Task: estimate the the RPA on the rivals' mixture (on r2SCAN's orbitals) result for Zr5Al3C in P6_3/mcm, #193.
Answer: energy above the mixture of competing phases (RPA) 59 meV/atom